crystal & symmetry & functional & remark & result \\
\hline
CaSi2H4I2 & P3m1 & rev-vdW-DF2 & - & net magnetic moment μ 0.00 μ_B/atom \\
LiCaAl4 & R-3m & r²SCAN & - & formation energy -0.19 eV per atom \\
Pa$_{3}$Mo & Fm$\bar{3}$m, no. 225 & r²SCAN & the magnetic order is undecided & maximum atomic magnetic moment μ$_{max}$ 0.24 Bohr magnetons; saturation magnetization 0.14 T; magnitude of the spin polarization at the Fermi level 16 %; E(lowest non-FM order) − E(FM) 1 meV per magnetic atom \\
BeBrCl & C2/m, no. 12 & r2SCAN, of the electrons alone, at long wavelengths & - & birefringence 0.122; refractive index n 1.671 \\
RhI$_{2}$Br & C2/m, no. 12 & G0W0 with spin-orbit coupling & - & theoretical band gap E$_{g}$ 1.97 eV \\
Mg$_{3}$In$_{2}$O$_{6}$ & C2/m, no. 12 & a calculation of effective masses (r2SCAN on HSE06's structure, without spin-orbit coupling) & - & hole effective mass in the lightest direction 1.48 mₑ; effective hole mass m$_{h}$* along the direction of largest mass 5.15 mₑ; energy separation to the next band at the valence band maximum 0.08 eV; closest approach in energy of the next band to the lowest conduction band in the vicinity of the CBM 4.24 eV; minimum energy spacing between the highest and second-highest valence bands near the band edge 0.02 eV \\
InTiS2 & R-3m & r²SCAN & - & mean atomic volume 21.5 Å³ per atom \\
Na$_{4}$Si$_{5}$O$_{12}$ & Ima2, no. 46 & r2SCAN+rVV10 & - & mean atomic volume 13.3 Å³ per atom \\